With isotropic Eliashberg theory in r2SCAN, we obtain for skutterudite-type NiSb3 a T_c (iso. Eliashberg, r2SCAN) of 0.4 K.

With DFT (r2SCAN), we obtain for Sc2Mg [#139] a volume per atom of 24.1 Å³ per atom.

Calculations on Ac2Zr3O9 [P-1] with DFT (r2SCAN) yield a volume per atom of 14.2 Å³ per atom.

Calculations on In2Se3 [Imm2] with hybrid DFT (HSE06) yield a theoretical minimum direct band gap of 1.21 eV. In experiments on In2Se3 (phase not stated), the smallest direct gap is 1.42 eV (direct).

With r2SCAN+rVV10, we obtain for lithium metaphosphate [#9] a net magnetic moment μ of 0.00 μB/atom.

With r2SCAN, from the optical spectrum, we obtain for BaIr2Si2 [#139] (wavelength: 633, thickness: 10) a Drude plasma energy ħω_p of 3.37 eV.

Calculations on CaTa2N4 [#62] with DFT (r2SCAN) yield a volume per atom of 11.9 Å³ per atom.

With DFT (r2SCAN), we obtain for wurtz-stannite Cu2MgSiS4 an ion-clamped dielectric constant of 6.02, a lowest zone-center optical phonon frequency of 62 cm-1, a highest optical phonon frequency for q → 0 including the nonanalytic term of 547 cm-1 and an average frequency ω_avg of the polar lattice vibrations of 310 cm-1.